formula & symmetry & case & theory & net magnetic moment [μB/atom] & experiment \\
\hline
Fe5Rh4Ir & P4/m & - & SCAN & 2.20 & - \\
manganese telluride (MnTe) & P6$_{3}$/mmc, #194 & external pressure of 3 GPa & LDA & 0.75 & - \\
B2 Fe2 Ni1 Pt1 & Fmm2, #42 & - & r²SCAN+rVV10 & 0.88 & - \\
Ti1 Zn2 & P6$_{3}$/mmc, #194 & under uniaxial strain of -1.5% in the [11$\bar{2}$0] direction, other dimensions fixed & TPSS & 0.41 & - \\
Mn2 P2 S3 Se3 & Cm, #8 & under biaxial strain of -1% in the (001) plane & rev-vdW-DF2 & 0.00 & - \\
B2 NiMn & Pm-3m & -2% biaxial strain in the (001) plane & LDA & 2.16 & - \\
Al2 Co8 Nb1 W1 & P3m1, #156 & - & r²SCAN & 0.90 & - \\
CaCu5-type LaCo$_{5}$ & P6/mmm, #191 & - & PBE & 1.15 & saturation moment per atom 1.22 μB \\